Calculated properties

Task: estimate the r²SCAN result for Ga2 Mg1 Ru1 Sc4 (R-3m).
Answer: colour parameter L* 78, CIE a* -1, CIELAB b* 4 and C*_ab 5

Task: estimate the r²SCAN result for Ba3WO6 (tribarium tungstate) (P-1).
Answer: G-modulus 27.1 GPa, Young's modulus E 73.4 GPa, Poisson ratio (ν) 0.35, ρ 6.61 g/cm³, bulk modulus (K) 81.6 GPa and A_U 2.3